Computed values

1. Nb2MoReS8 in #156: r2SCAN+rVV10 average DOS within approximately ±0.4 eV of the Fermi level 0.358 states/eV per atom, electron spin polarization in an energy window around EF -11.71 %, maximum site-projected spin moment 0.518 Bohr magnetons
2. TaZrC2 in C2/m: DFT-r2SCAN average DOS within approximately ±0.4 eV of the Fermi level 0.265 states/eV per atom